formula & space group & method & remark & formation energy referenced to the C2/m phases of CrGaV$_{2}$O$_{8}$ and CrGaNb$_{2}$O$_{8}$ [meV/atom] \\
\hline
Cr1 Ga1 Nb1 O8 V1 & Cm & PBEsol+U & doubtful: it includes the strain energy of another functional's geometry & 8.614 \\